Simulation summary

r²SCAN run on InGa4As4P (Imm2) finished: cell volume per atom = 23 Å^3/atom